{"formula": "ordered Ge₁.₅Si₁.₅N₄", "sg": "No. 6", "case": "-1.5% biaxial strain in the (001) plane", "xc": "r2SCAN", "CBM effective mass [m_0]": 0.37}
{"formula": "Co-Fe-Pt-Ni compound CoFePt₃Ni₃", "sg": "No. 115", "xc": "PET-OMat-S (machine-learned potential)", "formation energy from the elements [eV per atom]": -0.13}
{"formula": "HfSn3O8", "sg": "P-4m2", "case": "on the lattice of HfZr3O8", "xc": "PBEsol", "computed bandgap [eV]": 1.42}
{"formula": "3C-SiC", "sg": "No. 216", "case": "-1.2% uniaxial strain along [001]", "xc": "GLLB-SC", "computed E_g^dir [eV]": 5.539, "experiment": "unstrained SiC (cubic, F-43m): smallest direct gap = 6.0 eV (300 K)"}